## Pd3Ag2Sn (Cmmm)
DFT (LDA) results
density of states within about 0.2 eV of the Fermi level: 0.282 states/eV per atom